Within HISS, As on In's site near the interface of HfO2 on In-terminated InAs(001) (3.5 Å into the InAs from interface 2, the lower cation-terminated (001) face of InAs against HfO2, at a site bonded to 4 As) (remark: one site in one model; shallow levels aren't counted) is found to have a lowest-energy charge state over the entire InAs bandgap of 2 e.
an In dangling bond (backed by two As and two O) with added H near the interface of Al2O3 on In-terminated InAs(001) (d = 1.0 Å into InAs, measured from interface 1 (Al2O3 on the upper, cation-terminated (001) face of InAs)) was studied in HSE06 (remark: one site in one model; shallow levels aren't counted; a lower structure may be missing; a form with H as a separate proton is probably lower), where its lowest-energy charge state over the entire InAs bandgap equals 0.00 e.